Computed values

| compound | system | method | remark | result |
|---|---|---|---|---|
| the gas-phase reaction Si(NHiPr)(OMe)3 → SiH(OMe)3 + HN=CMe2 | - | CCSD(T)//PBE0-D3(BJ) | not checked against measurements | single-step enthalpy barrier at 298 K 308.0 kJ mol⁻¹ |
| gas-phase reaction MoO2Br2 + Si(CH3)(OSiH3)3 → MoO2(CH3)Br + SiBr(OSiH3)3 | second reactant: a molecular model of a methyl; surface modeled: a low-k organosilicate | PBE0-D3(BJ)//ωB97X-D3(BJ) (ωB97X-V for some structures) | not checked against measurements; another of the model's groups binds in the highest saddle, which may lie too low | enthalpy barrier at 298 K with respect to the free reactants on the singlet potential energy surface 164.0 kJ mol⁻¹ |
| gas-phase oxidative addition Rh(C2H4)(acac) + NH3 → RhH(C2H4)(acac)(NH2) | acac: acetylacetonate | r²SCAN-D4//ωB97X-D3(BJ) | the same calculation in ωB97M-V missed its lab check on activation energies | enthalpy barrier at 298 K with respect to the free reactants on the singlet potential energy surface -27.9 kJ mol⁻¹ |
| the gas-phase reaction SnMe3(OtBu) → SnMe3(OH) + Me2C=CH2 | - | PBE0-D3(BJ) | not checked against measurements | single-step enthalpy barrier at 298 K 240.7 kJ mol⁻¹; one-step entropy change on activation at 298 K and 1 bar 13 J/(mol K) |